DFT results

Calculations on the N_O–Cl_O center in sapphire (alumina) (charge +1, spin 1/2, about C1 symmetry, nucleus: Al with 5 O at 1.85 to 2.00 Å and 1 N at 1.91 Å, 1.91 Å from the atom with the most spin) with PBEsol on HSE06 geometries (remark: the isotropic part lacks core polarization) yield an isotropic ²⁷Al HFCC of -20.4 MHz and a ²⁷Al anisotropic hyperfine constant b (A∥ = a + 2b) of 1.66 MHz.

Calculations on the Ru_Al defect in w-aluminum nitride (charge 0, spin 1/2, about C1 symmetry, nucleus: Al with 4 N at 1.88 to 1.89 Å, 3.15 Å from the atom with the most spin) with r2SCAN on HSE06 geometries (remark: the isotropic part lacks core polarization) yield an isotropic ²⁷Al HFCC of 17.2 MHz and a ²⁷Al anisotropic hyperfine constant b (A∥ = a + 2b) of 1.01 MHz.